Computed values

According to r2SCAN, monoclinic W3ReO12 (Cm, no. 8) has a density of states within about 0.4 eV of the Fermi level of 0.122 states/eV per atom.
According to HSE06, monoclinic ZnPdAg3 (Cm, no. 8) has a density of states within about 0.4 eV of the Fermi level of 0.252 states/eV per atom.
According to PBEsol, cubic MnHg3Se4 (P-43m, no. 215) (ferromagnetic) has a density of states within about 0.4 eV of the Fermi level of 0.089 states/eV per atom, a spin polarisation near the Fermi level of 55.80 % and a largest spin moment on one atom of 4.140 μB.
At the r²SCAN+D3(BJ) level, monoclinic Pd4In3Sn3 (P2/c, no. 13) shows a density of states within about 0.4 eV of the Fermi level of 0.350 states/eV per atom.
According to PBEsol, orthorhombic InAl7N2Sb6 (Pmm2, no. 25) has a density of states within about 0.4 eV of the Fermi level of 0.290 states/eV per atom.
At the WC level, TaNi2Al2Ge (I4/mmm) shows a density of states within about 0.4 eV of the Fermi level of 0.328 states/eV per atom.
At the LDA level, tetragonal SrLa3Mg4 (P4/mmm, no. 123) shows a density of states within about 0.4 eV of the Fermi level of 1.093 states/eV per atom.
At the HSE06 level, monoclinic HfTi2VN4 (Cm, no. 8) (cell parameters taken from HfZr2VN4) shows a density of states within about 0.4 eV of the Fermi level of 0.210 states/eV per atom, a spin polarisation near the Fermi level of -2.10 % and a largest spin moment on one atom of 2.027 μB.
At the HSE06 level, tetragonal Cd4Ag4Bi3Sb (I4mm, no. 107) shows a density of states within about 0.4 eV of the Fermi level of 0.282 states/eV per atom.
At the PBEsol level, Sc3IrZn2 (I4/mmm) (-1% biaxial strain in the (001) plane) shows a density of states within about 0.4 eV of the Fermi level of 0.596 states/eV per atom, an energy relative to the unstrained cell of 1.841 meV/atom and a mean in-plane stress, positive in tension of -1.573 GPa.
According to WC, Pb7Si2C3 (P3m1) has a density of states within about 0.4 eV of the Fermi level of 0.400 states/eV per atom.
According to optB88-vdW, orthorhombic Ir2AgRh3Ni2Al8 (Amm2, no. 38) has a density of states within about 0.4 eV of the Fermi level of 0.395 states/eV per atom.